Simulation summary

1. La6Se5S (space group C2/m): r²SCAN+rVV10 La–S nearest-neighbor distance 2.93 angstrom, La–Se nearest-neighbor distance 3.02 angstrom
2. La5Zn2Sb (space group I4/mcm): DFT-r2SCAN La–Zn nearest-neighbor distance 3.14 angstrom, La–Sb nearest-neighbor distance 3.28 angstrom
3. Cs2K4Cu2O5 (space group C2): r²SCAN+U Cu–O nearest-neighbor distance 1.84 angstrom, K–O nearest-neighbor distance 2.58 angstrom, Cs–O nearest-neighbor distance 3.04 angstrom
4. CrRu5Si4 (space group P4/mmm): DFT-r2SCAN Ru–Si nearest-neighbor distance 2.45 angstrom, Cr–Ru nearest-neighbor distance 2.66 angstrom
5. Y2HfPt9 (space group P4/mmm): DFT-r2SCAN Hf–Pt nearest-neighbor distance 2.80 angstrom, distance between nearest platinum atoms 2.80 angstrom, Y–Pt nearest-neighbor distance 2.88 angstrom
6. Ba3AmTa2O9 (space group P-3m1): DFT-r2SCAN Ta–O nearest-neighbor distance 1.93 angstrom, Am–O nearest-neighbor distance 2.35 angstrom, Ba–O nearest-neighbor distance 2.94 angstrom
7. CaMgZn (space group Pbcm): DFT-r2SCAN Mg–Zn nearest-neighbor distance 2.85 angstrom, Ca–Zn nearest-neighbor distance 3.17 angstrom
8. Yb2Ru2O7 (space group Fd-3m): DFT-r2SCAN Ru–O nearest-neighbor distance 1.98 angstrom, Yb–O nearest-neighbor distance 2.18 angstrom